Simulation summary

We ran rev-vdW-DF2 on NH₃ on (211)-oriented iridium with a preadsorbed MeCp density of 1.6 × 10¹⁴ cm⁻² (lateral cell area: 1.82 nm²) and found that its nearest-neighbour N_ads–Ir_surf distance is 2.15 angstrom and its maximum N–H bond distance in the adsorbate is 1.03 angstrom.